First-principles data

Q: What does HSE06 give for PdCs2F4 (space group P4/mmm, No. 123)?
A: The computed band gap is 4.08 eV.

Task: estimate the HSE06 result for RuAlF6 (space group R-3, No. 148).
Answer: computed band gap 2.83 eV

Task: estimate the HSE06 result for Rh3CuO6 (space group R3, No. 146).
Answer: computed band gap 0.75 eV

Task: estimate the HSE06 result for AgMg2NpO6 (space group R3).
Answer: computed band gap 2.00 eV